Computed values

- C-substituted o-HfO2 (Pca2₁, polar) with C on 1.56% of anion sites and compensating vacancies on 1.56% of O sites, Hf32CO62 cell at zero stress, coherent polarization reversal along the Pbcm pathway, O ions moving across the cation planes: r2SCAN+rVV10 volume per cation site (at the transition state) 32.57 Å³, calculated band gap (at the transition state) 2.10 eV
- O vacancy with 2 neighboring O replaced by 2 N, near the a-HfO2/a-InGaZn4O7 interface, within non-crystalline HfO2, 0.2 Å from interface no. 1: HSE06 (remark: one site in one model; one charge is only metastable; the glass itself may hold the carrier; the defect moves or rebonds away from this site; its depth differs with its charge; this method missed its lab check) transition level above valence band of amorphous InGaZn4O7 (+1/0) 2.50 eV
- cubic diamond (carbon), substitutional indium (In_C), charge 0, spin 1/2, about C3v symmetry, nucleus: C with 4 C at 1.52 to 1.55 Å, 5.41 Å from the atom with the most spin, mean of 3 alike: PBEsol on HSE06 geometries isotropic ¹³C hyperfine coupling a 4.95 MHz, axial ¹³C hyperfine coupling b (A∥ = a + 2b) 1.40 MHz, net spin on the atom (in its Voronoi cell) 0.010 electrons
- the aqueous cleavage of the Si-Ge bond of Si(GeH3)2(OH)-GeH3 (a cluster model of SiGe) by F⁻ with NH4⁺, 3 further explicit waters, etchant at 1 mol/L, its parts already together, associative path: PBE0-D3(BJ)/SMD//B3LYP-D4 (remark: this method missed its lab check) Gibbs energy of the reactant complex relative to the separated reactants (25 °C) 13.9 kJ/mol, Gibbs energy of the first intermediate relative to the separated reactants (adduct, 25 °C) 36.5 kJ/mol, Gibbs energy of the second transition state relative to the separated reactants (Si-Ge breaks, 25 °C) 50.0 kJ/mol, Gibbs energy of the second intermediate relative to the separated reactants (with the bond broken and a new group on the center, 25 °C) 41.4 kJ/mol, Gibbs energy of the third transition state relative to the separated reactants (H transfer, 25 °C) 41.5 kJ/mol, Gibbs energy of the product complex relative to the separated reactants (25 °C) -36.9 kJ/mol
- wurtzite aluminium nitride, hafnium–yttrium complex (Hf_Al–Y_Al), charge -1, spin 1, about Cs symmetry, nucleus: Hf with 5 N at 2.08 to 2.85 Å, part of the defect and with the most spin: HSE06 (remark: hardly checked against measurements for such a metal; the orbital term is left out, and may be large; the isotropic part lacks core polarization) principal ¹⁷⁷Hf hyperfine value (smallest in size) 48.5 MHz, principal ¹⁷⁷Hf hyperfine value (middle in size) 69.6 MHz, principal ¹⁷⁷Hf hyperfine value (largest in size) 72.9 MHz
- zinc-blende GaAs (space group F-43m), S on As's site next to Sn on Ga's site, in its lowest form at each charge: HSE06 (remark: the pair may not be bound) transition level above valence band (+2/0) 0.86 eV, pressure coefficient of the transition level's height above the valence band (+2/0) -2 meV/GPa, pressure coefficient of the transition level's depth below the conduction band (+2/0) 119 meV/GPa
- AlSb (space group F-43m), Fe on Al's site, charge -1, 4 unpaired electrons, no free-carrier scattering, 1e20 defects/cm³: r2SCAN + T-matrix and Boltzmann transport (remark: this method missed its lab check on dopants that give free carriers; leaves out scattering by the defect's spin or reorientation) mean phonon-defect scattering rate from the mass change alone (0.5 THz) 0.0039 ns⁻¹, mean phonon-defect scattering rate from the mass change alone (1 THz) 0.086 ns⁻¹, mean phonon-defect scattering rate from the mass change alone (1.5 THz) 1.1 ns⁻¹, mean phonon-defect scattering rate from the mass change alone (2 THz) 4.9 ns⁻¹, mean phonon-defect scattering rate from the mass change alone (3 THz) 3.5 ns⁻¹
- Cl-terminated Si0.5Ge0.5(100)-(2×1) with one Cl per dimer atom, etch step (*Ge)GeCl3 + H(g) → *Ge• + GeHCl3(g) (H• breaking the last Ge-Ge back bond; once the site has reacted with 2 Cl2), at a site with one Ge that starts bonded to Cl at 2.17, Cl at 2.17, Cl at 2.19 and Ge at 2.57 Å, whose 2.57 Å bond breaks, 1.22 nm² cell: transition-state theory on HSE06-D3(BJ)//r2SCAN+rVV10 (remark: this method missed its lab check on barriers; a lower path may exist; includes the strain of a crowded layer; one random arrangement of the alloy; semilocal DFT tends to lower or remove radicals' barriers) log10 of the rate of crossing the barrier in s⁻¹ (from the gas at 1 Torr, per free site, 25 °C) -0.9, log10 of the rate of crossing the barrier in s⁻¹ (from the gas at 1 Torr, per free site, 250 °C) 1.6, log10 of the rate of crossing the barrier in s⁻¹ (from the gas at 1 Torr, per free site, 600 °C) 3.0
- pentatitanium trisilicide (Ti5Si3) (space group P63/mcm), sulfur at an interstitial site (S_i), S absorbed from S2 gas into its preferred site, coordinated to 6 Ti: RPBE on rescaled r2SCAN geometries (remark: not checked against measurements) solution energy (without zero-point energy) -3.15 eV, solution energy (with zero-point energy from r2SCAN) -3.10 eV
- regular Si-O bond near the interface of monoclinic HfO2(001) on amorphous SiO2, 0.6 Å into the amorphous SiO2 from interface 1, total charge 0, reaction: Si-O + NH3 → Si-NH2 + H-O: r2SCAN+rVV10 (remark: one path at one site in one model; the bonds that change differ from those named; not checked against measurements) reaction energy (final less initial state) 0.33 eV
- N2O adsorbed on C6H6-precovered Mo(110) with 1.7 C6H6 per nm², cell cross-section 1.75 nm^2: rev-vdW-DF2 (remark: an adsorbed state may be short-lived; it may split as it lands) shortest bond from adsorbate N to surface Mo 2.01 Å, shortest bond from adsorbate O to surface Mo 2.06 Å, N-N bond length within the adsorbate 1.33 Å, N-O bond length within the adsorbate 1.51 Å
- rutile cell of 16 TiO2 formula units in which 1 Sr and 2 Ta occupy Ti sites, stress-free P1 phase, most stable arrangement tested, ideal rutile frame with a ≤ b, single-domain state at fixed strain and 0 K: PBEsol (remark: the same calculation in r2SCAN+rVV10 missed its lab check; the rutile cell can't hold a distortion that may lower it; the cell is polar, so this may be a frozen ferroelectric's response; undoped rutile TiO2 comes out much too soft) lowest principal static permittivity 106, middle principal static permittivity 133, highest principal static permittivity 220
- excess In atom in non-crystalline Zr2Al2O7, lowest-energy site per supercell, averaged over supercells: PBEsol on r2SCAN geometries (remark: not checked against measurements; a learned potential made the glass; charge or spin leaves the guest in some cells) transition level above valence band (+1/0) 3.24 eV
- gaseous GaH(OH), name: hydrido(hydroxo)gallium: binary-encounter-Bethe (BEB) theory on G0W0 levels//ωB97X-D3(BJ) (remark: not checked against measurements) electron energy at the peak of the ionization cross section 82 eV
- silicon dioxide (SiO2), Si recoil, α-quartz type, 4-fold O coordination, 180 atoms per supercell, 0 K, a single 35.7 eV knock-on event about 3° off [10-10], at 50° to the vector to a bonded atom, aimed 1.0 Å wide of the O atom 4.0 Å downrange: r2SCAN molecular dynamics distance of the struck atom from its site (at 37.56 fs) 3.35 Å, distance of the struck atom from its site (at 56.36 fs) 2.81 Å, distance of the struck atom from its site (at 82.23 fs) 2.08 Å, distance of the struck atom from its site (at 124.34 fs) 1.72 Å, distance of the struck atom from its site (at 185.31 fs) 1.64 Å, distance of the struck atom from its site (at 276.85 fs) 1.56 Å
- copper dialuminide (CuAl2) (space group I4/mcm), antimony diffusion via vacancies, replacing aluminum, with an aluminum-site vacancy as its partner: RPBE on r2SCAN geometries (remark: not checked against measurements) solute-vacancy binding energy (positive if they attract) 0.26 eV
- bixbyite In2O3 (space group Ia-3), vacancy of In next to a vacancy of O, on the In site with 6 O neighbours at a mean 2.19 Å, net spin 1 μB at charge 0 and 0 μB at charge -1: DD-r2SCAN (remark: one charge is never the lowest (negative U); the host also self-traps holes; from an extrapolated curve; such barriers missed their lab check, and real ones can be far lower) classical capture barrier from the configuration-coordinate curves (hole capture at charge -1) 0.20 eV
- Ti(OiPr)4 adsorbed on bare Pd(111), coverage 0.61 per nm², intact: rev-vdW-DF2 (remark: the same calculation in r2SCAN+rVV10 missed its lab check) adsorption energy (negative if bound) -1.90 eV
- bare, unpassivated (100) TiN, Zr atom (in C9H17N2Zr; bonded to 2 N and 5 C, and to N of the surface) of the adsorbed product of the step ZrCp(NMe2)3 → Zr(C5H5)(NMe2)2* + NMe2*, 0.86 nm⁻² coverage: RPBE ΔSCF on r2SCAN+rVV10 geometries (remark: its lab check passed, but had no case like this; the program warned about the relaxation's electronic state; its calibration, in a metal, may not carry over; the product may have lower forms; less sure for a transition metal in a compound) core-level Zr 3d5/2 binding energy (from the Fermi level, calibrated to one measured line) 179.94 eV
- reaction Al(EtCp)(CH3)2* → Al(CH3)2* + (EtCp)* on Al-terminated Ni2Al3(10-11): optB88-vdW//rev-vdW-DF2 (remark: this method puts whole depositions too far uphill; an adsorbate's ring lies on the surface, and has nearly left its metal) reaction energy (each species adsorbed separately) -0.47 eV
- hafnium zirconate (HfZrO4) (space group Pc), silicon–tantalum complex (Si_Hf–Ta_Hf), polar orthorhombic, layer-by-layer Hf/Zr ordering on (001), defect charge +1: r2SCAN Bader charge of O (one atom 4.2 Å from the defect's centre) -1.31 e, Bader charge of Zr (one atom 4.4 Å from the defect's centre) 2.67 e, Bader charge of Zr (one atom 4.5 Å from the defect's centre) 2.69 e
- clean amorphous Al2O3 surface, one impact of a neutral 25 eV H atom, 0 K slab, normal-incidence trajectory whose line lies 0.79 Å from O 0.6 Å under the top and 0.88 Å from Al 1.2 Å under the top, taken at the projectile's force maximum: RPBE on r2SCAN geometries (remark: not checked against measurements; one trajectory, not a mean; a learned potential made the glass) potential energy (relative to the slab at rest and the projectile far away) 11.36 eV
- [Cu(CH5N)(H2O)5]²⁺(aq) + e⁻ ⇌ [Cu(CH5N)(H2O)3]⁺(aq) + 2 H2O, ligand, in any protonation state: methylamine: PBE0-D3(BJ)/SMD//B3LYP-D4 with no outer waters and a literature proton hydration energy (remark: the same calculation in ωB97M-V/SMD missed its lab check; the method's mean absolute error on like measurements is 0.38 V) standard reduction potential vs SHE 0.47 V
- second reaction intermediate for cleavage of the Si–N bond in Si(NH2)F2-N(SiH3)2 (silicon nitride cluster model) by H2PO4⁻ in aqueous solution, 3 further explicit waters, etchant at 1 mol/L, associative path; at this point: adduct: B3LYP-D4/C-PCM Si-N distance (bond to the leaving group) 1.735 Å, Si-O distance (new bond) 1.664 Å, angle between the new bond and the bond to the leaving group 124 degrees
- a 2-atom Rh cluster on bare C54-TiSi2(001), lowest form found, including any reaction with the surface: PBEsol (remark: the same calculation in r2SCAN+rVV10 missed its lab check; may include a change of the surface itself; it reacts with the surface, and a lower structure may well be missing; the thin slab distorts; the surface is metastable, as it has a lower form) binding energy per atom against isolated adatoms (positive if bound) 0.32 eV, energy per atom relative to the bulk metal -1.59 eV, binding energy per atom against free atoms (positive if bound) 8.27 eV
- monoclinic (P21/c) HfO2 with Gd on 6.25% of the cation sites and compensating vacancies on 1.56% of the O sites, clamped to the polar phase's (111) plane at +1% biaxial strain, in its own lowest orientation, one quasi-random Hf30Gd2O63 cell: HSE06 on r2SCAN+rVV10 geometries (remark: not checked against measurements; the monoclinic phase is strongly distorted) energy relative to the polar Pca21 film 16.8 meV per formula unit
- vacant O site near the boundary between non-crystalline La2O3 and non-crystalline HfO2, 2.3 Å from interface 1 in a-HfO2, coordinated by 3 Hf, EF at the a-La2O3 VBM, chemical potential referenced to O2 molecules: HISS (remark: one site in one model; not checked against measurements) formation energy (charge +1) 1.95 eV, formation energy (charge 0) 6.07 eV
- isolated slab with 6 metal-atom layers built from bulk P21/c Hf0.5Zr0.5O2 in the (-111) orientation, Hf and Zr in alternate planes, with 2 H2O taken up on each face, doped with 1 Ti for Hf per 44 Å² cell, dopants in the outermost cation layer at the face with the higher vacuum level before doping: r2SCAN+rVV10 (remark: not checked against measurements) mean effective coordination number of Ti 4.7, mean bond length of Ti 1.949 Å, mean Bader charge of Ti 2.32 e, mean change in the bond vectors far from the dopants 0.00 Å
- one S atom on free-standing graphene with a 21.8° tilt boundary of pentagons and heptagons: transition-state theory on HSE06-D3(BJ) on r2SCAN+rVV10 geometries (remark: not checked against measurements; bonds of the sheet break open; a lower site may be missing; the atom probably desorbs more easily than it passes; rough, by a factor of ten or more; no tunnelling) log10 of the rate of crossing the barrier through the sheet in s⁻¹ (from where it lands, 25 °C) -80.7, log10 of the rate of crossing the barrier through the sheet in s⁻¹ (from where it lands, 400 °C) -29.0
- β-Si3N4(0001) with 6.0 OH and 6.0 NH per nm², band of the O-H stretch of hydrogen-bonded OH bonded to Si (the lower in wavenumber of 2 such; one mode per cell) at the reacting site after the step O-H* + Hf(NMe2)4 → O-Hf(NMe2)3* + HNMe2, 1.5 nm² cell: r2SCAN+rVV10 (remark: such values missed their lab check in r2SCAN+rVV10; the product may have lower forms) harmonic wavenumber 3471 cm-1, harmonic wavenumber with D in place of H 2526 cm-1
- shorted metal-ferroelectric-metal structure of Pca2_1 ZrO2(001) with Mo(110) as top and bottom electrodes, 8 cation planes thick, bcc Mo strained to fit the film, abrupt single-domain model, polarization counted from cubic fluorite, with 1/2 O removed and 1/2 F added for each outermost cation at its top interface: PBEsol with a finer k-mesh on r2SCAN+rVV10 geometries (remark: not checked against measurements) energy difference between the polarities (polarized up minus down) -0.14 J/m²
- 2H-MoSe2 (space group P63/mmc), interstitial Ag: DD-RSH-CAM (remark: this charge state isn't settled) distance from the Ag atom to its nearest neighbour, Se (charge -1) 2.63 Å